Compound & Symmetry & Functional & Result \\
\hline
K2MnF4 & I4/mmm & r²SCAN+U & ab-plane effective electron mass 0.54 m0; electron effective mass m$_{e}$* along the c direction 0.59 m0 \\
BaPr$_{2}$PdO$_{5}$ & P4/mbm, tetragonal & r2SCAN & barium electric field gradient (V$_{zz}$) -6.08 ×10²¹ V/m²; EFG asymmetry parameter η at the Ba site 0.00; modulus of the barium nuclear quadrupole coupling e²Qq/h 34.7 MHz; highest nuclear quadrupole resonance frequency of barium 17.4 MHz \\
C$_{8}$H$_{8}$Ag$_{2}$N$_{6}$O$_{7}$S & Cc, monoclinic & r²SCAN+rVV10 shifted to the HSE06 gap & real part of the refractive index at 589 nm with the electric field 6° off the a axis 1.80; refractive index at 589 nm for light polarized nearly perpendicular to the ab plane 1.96; b-axis refractive index at 589 nm 2.01 \\
TlCdBr$_{3}$ & Pnma, orthorhombic & r²SCAN+rVV10 & average QTAIM atomic volume of Tl 30.1 Å3; average QTAIM atomic volume of Cd 17.0 Å3; average QTAIM atomic volume of Br 33.4 Å3 \\
C12H14O4S & P21 & r²SCAN+rVV10 shifted to the HSE06 gap & RI (long-wavelength limit) 1.70; electronic dielectric constant 2.90; refractive index at a wavelength of 589 nm 1.73; birefringence Δn at long wavelengths 0.146; birefringence at 589 nm 0.161; Abbe's number 32 \\
Fr$_{2}$NaAlP$_{2}$ & Ibam, orthorhombic & r²SCAN+rVV10 shifted to the HSE06 gap & computed absorption onset relative to the band gap 0.30 eV; lowest photon energy with direct absorption coefficient α$_{dir}$ ≥ 10 μm⁻¹ 2.60 eV; direct contribution to the absorption coefficient at 589 nm 0.00 per μm; ideal solar cell efficiency for a 0.5 μm thick absorber with direct absorption only 15.3 % \\
CrBrCl$_{2}$ & C2/m, monoclinic & HSE06 & computed electronic band gap 3.31 eV \\
Ba$_{2}$ZrTe$_{4}$ & P2$_{1}$/m, monoclinic & r²SCAN+rVV10 & average Ba Bader charge 1.44 e; average Zr Bader charge 1.68 e; average Te Bader charge -1.14 e \\
Zr$_{4}$C$_{2}$Se & R$\bar{3}$m, rhombohedral & r2SCAN & carbon electric field gradient (V$_{zz}$) 0.13 ×10²¹ V/m²; EFG asymmetry parameter η at the C site 0.00; selenium electric field gradient (V$_{zz}$) 7.86 ×10²¹ V/m²; EFG asymmetry parameter η at the Se site 0.00 \\
Sc$_{2}$WC$_{3}$ & Pbam, orthorhombic & r2SCAN & L* 70; color coordinate a* 5; color parameter b* 3; chroma in the CIE L*a*b* colour space 6 \\
SrZn$_{7}$Al$_{5}$ & Imm2, orthorhombic & r2SCAN & strontium electric field gradient (V$_{zz}$) 2.09 ×10²¹ V/m²; EFG asymmetry parameter η at the Sr site 0.56; modulus of the strontium nuclear quadrupole coupling e²Qq/h 15.4 MHz; highest nuclear quadrupole resonance frequency of strontium 2.50 MHz \\
FeCo$_{5}$Al$_{4}$ & P4/mmm, tetragonal & r2SCAN & Fe-3d N(E$_{F}$) per eV per Fe atom 0.073; Co-3d N(E$_{F}$) per eV per Co atom 0.27; Al-3p N(E$_{F}$) per eV per Al atom 0.10 \\
Ti$_{6}$MoGa & P$\bar{6}$m2, hexagonal & r2SCAN & Ga 4p electron count per atom (filled states) 2.7; occupied Ga 4p band center relative to the Fermi level -2.71 eV \\
Ti$_{4}$WCo$_{5}$ & P4/mmm, tetragonal & r2SCAN & local magnetic moment on W 0.34 μB \\
Ag2MgSiS4 & I-42m & r2SCAN & energy offset between the first and second valence bands 0.00 eV \\
Au(SeO$_{3}$)Br & P$\bar{1}$, triclinic & r²SCAN+rVV10 & Au 5d electron count per atom (filled states) 8.9; mean energy of the filled gold 5d states measured from the valence band edge -3.74 eV; Se 4p electron count per atom (filled states) 2.1; mean energy of the filled selenium 4p states measured from the valence band edge -5.30 eV; Br 4p electron count per atom (filled states) 5.3; mean energy of the filled bromine 4p states measured from the valence band edge -1.44 eV \\